{"formula": "wurtzite AlN", "sg": "P63mc, no. 186", "case": "S_N–Ca_Al pair, lowest-energy configuration for each charge state", "xc": "HSE", "remark": "the pair may not be bound; not checked against measurements", "transition level above the valence band top at a hydrostatic volume change of -1.5% (+2/+1) [eV]": 0.189, "transition level above the valence band top at a hydrostatic volume change of +1.5% (+2/+1) [eV]": 0.211, "transition level above the valence band top at -2% biaxial strain in the (001) plane (+2/+1) [eV]": 0.400, "transition level above the valence band top at +2% biaxial strain in the (001) plane (+2/+1) [eV]": 0.021, "transition level above the valence band top at -1% strain under uniaxial stress along [100] in the most favourable orientation (+2/+1) [eV]": 0.236, "transition level above the valence band top at +1% strain under uniaxial stress along [100] in the most favourable orientation (+2/+1) [eV]": 0.162}
{"formula": "quartz (SiO2)", "sg": "P3221, no. 154", "case": "S_O–Mg_Si pair, lowest-energy configuration for each charge state", "xc": "HSE", "remark": "the supercell may bias an open shell's anisotropy; not checked against measurements", "transition level above the valence band top at a hydrostatic volume change of -1.5% (0/-1) [eV]": 3.978, "transition level above the valence band top at a hydrostatic volume change of +1.5% (0/-1) [eV]": 3.859, "transition level above the valence band top at -2% biaxial strain in the (001) plane (0/-1) [eV]": 4.184, "transition level above the valence band top at +2% biaxial strain in the (001) plane (0/-1) [eV]": 3.609, "transition level above the valence band top at -1% strain under uniaxial stress along [100] in the most favourable orientation (0/-1) [eV]": 3.981, "transition level above the valence band top at +1% strain under uniaxial stress along [100] in the most favourable orientation (0/-1) [eV]": 3.890}